Calculated properties

r2SCAN meta-GGA run on amorphous InGaZnO4, O atom (bonded to 1 In and 3 Zn; 2.42 Å from the defect) at an O vacancy (charge 0; the missing O was bonded to 2 In and 1 Zn; nearest metals In at 1.8 Å, In at 1.8 Å, Zn at 2.9 Å, Zn at 3.4 Å and Ga at 3.6 Å) (remark: not checked against measurements; a learned potential made the glass; with the core hole its sign may differ) finished: O 1s XPS binding energy shift (initial-state approximation) referenced to the mean of all O sites in the defect-free film = -0.57 eV, O 1s binding energy shift in the initial-state approximation, relative to the same atom without the defect = 0.45 eV
HSE06-D3(BJ)//r2SCAN+rVV10 run on amorphous SiO2 with 4.1 OH per nm², reaction O-H* + MoCl5 → O-MoCl4* + HCl at a full inhibitor layer of ethanol (bound by EtOH + OH* → C2H5O* + H2O; 3.4 per nm²), less one molecule per cell,, 1.45 nm² cell (remark: not checked against measurements; from a constrained structure, not a true saddle; one patch of a glass that a learned potential made; the slab has a lower form) finished: ΔE_TS (vs. separated reactants) = -0.39 eV, energy barrier with respect to the adsorbed state = 0.73 eV, TS energy on the inhibited surface relative to that on the uninhibited surface, each at its best site = 0.12 eV